Calculated properties

Formula, Symmetry, System, Functional, Remark, Result
zinc-blende AlAs, F-43m, "interstitial H, net spin 1 μB at charge 0 and 0 μB at charge -1", r²SCAN, one charge is never the lowest (negative U); such energies were too low in their lab check, vertical emission energy if radiative (electron capture at charge 0) 0.66 eV; vertical photoionization energy (hole release from charge 0) 1.15 eV
B4 zinc(II) oxide, -, "S_O–Ag_Zn complex, lowest-energy structure taken separately for each charge", DD-r2SCAN, its two charges lie on unlike sites or axes; not checked against measurements, transition level above valence band (0/-1) 1.96 eV; pressure coefficient of the transition level's height above the valence band (0/-1) -3 meV/GPa; pressure coefficient of the transition level's depth below the conduction band (0/-1) 18 meV/GPa
reaction Rh(C2H4)2(acac)* → Rh(C2H4)(acac)* + C2H4* on Rh(111) precovered with 11.4 Al per nm², -, "1.57 nm² cell, acac: acetylacetonate", optB88-vdW//rev-vdW-DF2, "the same calculation in rev-vdW-DF2 missed its lab check on clean surfaces' barriers; the layer has a lower arrangement that the search missed; the barrier may be far too high, as the path may not begin at the reactant's lowest pose; the surface itself rearranges; the search may have missed a lower arrangement of the layer", energy of the transition state relative to the gas-phase reactant -3.67 eV
atomic F on the Al-terminated NiAl(100) surface, -, "1.5 F atoms/nm², most stable site", rev-vdW-DF2, -, height of F above the clean surface's top atoms 1.88 Å; distance from F to the nearest Al 1.70 Å; Bader charge of F -0.89 e
tetragonal perovskite barium titanium oxide, -, "point defect Ptᵢ, growth conditions chosen to minimise the dopant's formation energy, Pt chemical potential 0 eV referenced to the element", r2SCAN with HSE06 band edges, the perfect host is probably unstable at 0 K; a lower state may be missing; not checked against measurements, formation energy with Fermi level at valence band top (charge +4) -0.93 eV; formation energy with Fermi level at valence band top (charge +3) -0.51 eV; formation energy with Fermi level at valence band top (charge +2) 0.13 eV; formation energy with Fermi level in mid gap 3.44 eV
initially clean Au(111) after adsorption of 20.6 F atoms per nm², -, "reaction 1/2 F2(g) → F(surface), surface area of 0.87 nm² per cell", r2SCAN+rVV10, "this method missed its lab check; a rebuilt layer, which a real surface needn't reach", mean reaction energy (from zero up to this coverage) -1.71 eV; mean reaction energy (from 13.7 per nm² up to this coverage) -1.57 eV
a-La₂O₃/a-HfO₂ interface with a nearby oxygen vacancy, -, "layer: amorphous La₂O₃, distance from interface 1: 2.3 Å, bonded atoms: 4 La", HSE06, one site in one model; not converged with the cell's size; this method missed its lab check, effective correlation energy U (charge -1) 0.42 eV
"thermal ALD of Ni on Ni(111) from Ni(iPr-dad)2, then HCOOH", -, "doses: 10 Pa for 2 s then 100 Pa for 10 s, with 5 s purges, iPr-dad: 1,4-diisopropyl-1,4-diazabutadiene", a mean-field microkinetic model on r2SCAN+rVV10//rev-vdW-DF2 (worse than guessing on published processes), "this model missed its lab check; the model has no sink for the precursor's carbon, so any that stays limits growth; self-limited growth, with solid C favoured", net Ni growth per cycle (400 °C) 1.2 atoms/nm²